MVS gives a gallium atom occupying a tin lattice site in a sheet of Se$_4$SnZr (25% Ga) a work function φ of 6.7 eV. mTASK gives a (110) film of Sc2ZrZn (about 9 Å thick (on the ordered crystal's own axes), with Y for the outermost Sc) a work function φ of 2.9 eV.